First-principles data

Task: estimate the r2SCAN shifted to the HSE06 gap+SOC result for half-Heusler ScAuPb.
Answer: α_direct at λ = 589 nm 60 per μm and theoretical maximum power conversion efficiency of a 0.5 μm thick solar cell from direct absorption 0.1 %

Q: What does r²SCAN give for Gd₃NCl₆ [P-1]?
A: The nitrogen electric field gradient (Vzz) is 0.62 ×10²¹ V/m², the ηQ(N) is 0.90, the absolute value of the nuclear quadrupole coupling constant of nitrogen is 0.306 MHz and the highest ν_NQR(N) is 0.299 MHz.

Task: estimate the r²SCAN result for Ta₈Tc [I4/mmm].
Answer: shortest Ta–Tc distance 2.78 Å and nearest-neighbour spacing d(Ta–Ta) 2.82 Å

Q: What does r²SCAN give for Sc2Pd5Cu [Pbam]?
A: The orbital-resolved DOS at EF for Sc 3d (eV⁻¹ per Sc atom) is 0.30, the orbital-resolved DOS at EF for Pd 4d (eV⁻¹ per Pd atom) is 0.046 and the orbital-resolved DOS at EF for Cu 3d (eV⁻¹ per Cu atom) is 0.023.